First-principles data

amorphous InGaZnO4 generated with a cooling rate of 3 K/ps, O atom (bonded to 2 In and 2 Zn at 2.04 to 2.19 Å), defect-free, melt-quenched sample 7 / LAK on r2SCAN geometries (remark: such values missed their lab check; a learned potential made the glass) / ¹⁷O NMR quadrupolar coupling parameter C_Q 1.14 MHz